Simulation summary

Calculations on the nonpolar orthorhombic Pbcn polymorph of Hf0.5Zr0.5O2 at cation fractions of 3.12% Ga and 3.12% Ta (fully relaxed, single Hf15Zr15GaTaO64 SQS) with r²SCAN (remark: not checked against measurements) yield a relative energy (polar Pca2_1 phase = 0) of 26.5 meV per formula unit.
With GGA-PBEsol, we obtain for HfO2 with the monoclinic P21/c structure, Fe acceptors on 12.5% of the cation sublattice, O-site vacancies (3.12%) providing charge compensation (fully relaxed, single Hf28Fe4O62 SQS) (remark: not checked against measurements) a relative energy (polar Pca2_1 phase = 0) of -57.1 meV per formula unit.
Calculations on antipolar orthorhombic (Pbca) ZrO2 with Ce on 6.25% of the cation sites, with the dopants filling adjacent cation planes in turn, normal to the polar phase's c axis (no external stress, supercell composition Zr30Ce2O64) with r²SCAN (remark: not checked against measurements) yield a relative energy (polar Pca2_1 phase = 0) of -7.1 meV per formula unit.
With DFT-LDA, we obtain for antipolar Pbca Hf0.5Zr0.5O2 with a cation-site Al fraction of 6.25% and O-site vacancy fractions of 1.56% compensating plus 3.12% uncompensated (fully relaxed, single Hf15Zr15Al2O61 SQS) (remark: not checked against measurements) a relative energy (polar Pca2_1 phase = 0) of 1.8 meV per formula unit.
With GGA-PBEsol, we obtain for t-Hf0.5Zr0.5O2 (space group P42/nmc) co-doped with 3.12% Al and 3.12% Y on cation sites plus 1.56% compensating V_O per O site (fully relaxed, single Hf15Zr15AlYO63 SQS) (remark: the same calculation in r2SCAN+rVV10 missed its lab check) a relative energy (polar Pca2_1 phase = 0) of 12.5 meV per formula unit.
Calculations on charge-compensated Al-doped HfO2, space group Pbcn (No. 60), 18.8% cation-site doping, 4.69% of O sites vacant (fully relaxed, single Hf26Al6O61 SQS) with r²SCAN (remark: not checked against measurements; the polar phase is strongly distorted) yield a relative energy (polar Pca2_1 phase = 0) of -32.4 meV per formula unit.
With GGA-PBEsol, we obtain for antipolar orthorhombic ZrO2 (Pbca) with 3.12% of the cations replaced by Sc and 1.56% of the anions by F (fully relaxed, single Zr31ScO63F SQS) (remark: not checked against measurements) a relative energy (polar Pca2_1 phase = 0) of -10.3 meV per formula unit.
Calculations on Hf0.5Zr0.5O2:Y,Ta (3.12 and 3.12 cat%, respectively) in the monoclinic P21/c phase (fully relaxed, single Hf15Zr15YTaO64 SQS) with DFT-LDA (remark: not checked against measurements) yield a relative energy (polar Pca2_1 phase = 0) of -41.2 meV per formula unit.
Calculations on 25 cat.% Zr-doped HfO2 in the antipolar o-phase (Pbca) with the dopant atoms progressively filling adjoining cation layers perpendicular to the b direction of the ferroelectric cell (no external stress, supercell composition Hf24Zr8O64) with r2SCAN+rVV10 (remark: not checked against measurements) yield a relative energy (polar Pca2_1 phase = 0) of -18.3 meV per formula unit.
Calculations on antipolar orthorhombic (Pbca) Hf0.75Zr0.25O2 with uncompensated vacancies on 1.56% of the O sites (stress-free, one quasi-random Hf24Zr8O63 cell) with DFT-LDA (remark: not checked against measurements) yield a relative energy (polar Pca2_1 phase = 0) of -18.0 meV per formula unit.
With r2SCAN+rVV10, we obtain for oxygen-deficient antipolar Pbca HfO2 with cation fractions of 3.12% Y and 3.12% Sc compensated by vacancies at 1.56% of the oxygen positions (fully relaxed, single Hf30YScO63 SQS) (remark: not checked against measurements) a relative energy (polar Pca2_1 phase = 0) of -15.0 meV per formula unit.
Calculations on Hf0.5Zr0.5O2 + 6.25 at.% Ba (cation basis), orthorhombic Pbca, antipolar, with 3.12% of O sites empty to balance the dopant charge (fully relaxed, single Hf15Zr15Ba2O62 SQS) with GGA-PBEsol (remark: not checked against measurements) yield a relative energy (polar Pca2_1 phase = 0) of -22.1 meV per formula unit.
With HSE06 on r2SCAN+rVV10 geometries, we obtain for charge-compensated In-doped HfO2, space group Pbcn (No. 60), 12.5% cation-site doping, 3.12% of O sites vacant (fully relaxed, single Hf28In4O62 SQS) (remark: not checked against measurements) a relative energy (polar Pca2_1 phase = 0) of 12.4 meV per formula unit.
With HSE06 on r2SCAN+rVV10 geometries, we obtain for charge-compensated Mo-doped monoclinic ZrO2 (P21/c) with Mo on 12.5% of the metal sites and metal vacancies on 6.25% of the metal sites (fully relaxed, single Zr26Mo4O64 SQS) (remark: not checked against measurements) a relative energy (polar Pca2_1 phase = 0) of -56.2 meV per formula unit.
With r²SCAN, we obtain for Ti:Hf0.5Zr0.5O2 in the non-polar Pbcn phase, 12.5% Ti on cation sites (fully relaxed, single Hf14Zr14Ti4O64 SQS) (remark: not checked against measurements) a relative energy (polar Pca2_1 phase = 0) of 5.4 meV per formula unit.
Calculations on Hf0.5Zr0.5O2 with the monoclinic P21/c structure, Ca acceptors on 3.12% of the cation sublattice, O-site vacancies (1.56%) providing charge compensation (fully relaxed, single Zr16Hf15CaO63 SQS) with GGA-PBEsol (remark: not checked against measurements) yield a relative energy (polar Pca2_1 phase = 0) of -49.1 meV per formula unit.
With GGA-PBEsol, we obtain for tetragonal (P42/nmc) Hf0.5Zr0.5O2 with Y on 18.8% of the cation sites and compensating vacancies on 4.69% of the O sites (stress-free, one quasi-random Hf13Zr13Y6O61 cell) (remark: the same calculation in r2SCAN+rVV10 missed its lab check; the polar phase is strongly distorted; a more distorted form of the stress-free polar phase is lower; the tetragonal cell is distorted, and is tetragonal only on average; nearer to cubic than to tetragonal) a relative energy (polar Pca2_1 phase = 0) of -70.4 meV per formula unit.
Calculations on ZrO2, tetragonal, S.G. P42/nmc, cation sites 3.12% Ga and 3.12% Nb (fully relaxed, single Zr30GaNbO64 SQS) with r2SCAN+rVV10 (remark: this method missed its lab check) yield a relative energy (polar Pca2_1 phase = 0) of 8.9 meV per formula unit.
With DFT-LDA, we obtain for monoclinic (P21/c) HfO2 with La on 12.5% of the cation sites and Mo on 6.25% of the cation sites (stress-free, one quasi-random Hf26La4Mo2O64 cell) (remark: not checked against measurements; the monoclinic phase is strongly distorted) a relative energy (polar Pca2_1 phase = 0) of -13.6 meV per formula unit.
With r²SCAN, we obtain for Hf0.5Zr0.5O2 + 3.12 at.% Mn (cation basis), orthorhombic Pbca, antipolar, with 1.56% of O sites empty to balance the dopant charge (fully relaxed, single Zr16Hf15MnO63 SQS) (remark: not checked against measurements) a relative energy (polar Pca2_1 phase = 0) of -10.3 meV per formula unit.
With DFT-LDA, we obtain for P21/c-phase HfO2 with an uncompensated oxygen-vacancy concentration of 6.25% of oxygen sites (no external stress, supercell composition Hf32O60) (remark: not checked against measurements) a relative energy (polar Pca2_1 phase = 0) of -38.9 meV per formula unit.
With r2SCAN+rVV10, we obtain for tetragonal (P42/nmc) HfO2 doped with 75 at.% Zr (cation basis) (fully relaxed, single Zr24Hf8O64 SQS) (remark: this method missed its lab check) a relative energy (polar Pca2_1 phase = 0) of 40.2 meV per formula unit.
Calculations on niobium and nitrogen co-doped monoclinic Hf0.5Zr0.5O2 (P21/c) with cation-site and anion-site dopant fractions of 6.25% and 3.12% respectively (fully relaxed, single Hf15Zr15Nb2O62N2 SQS) with r2SCAN+rVV10 (remark: not checked against measurements) yield a relative energy (polar Pca2_1 phase = 0) of -45.2 meV per formula unit.
Calculations on HfO2 with the monoclinic P21/c structure, Bi acceptors on 6.25% of the cation sublattice, O-site vacancies (1.56%) providing charge compensation (fully relaxed, single Hf30Bi2O63 SQS) with r²SCAN (remark: not checked against measurements) yield a relative energy (polar Pca2_1 phase = 0) of -40.0 meV per formula unit.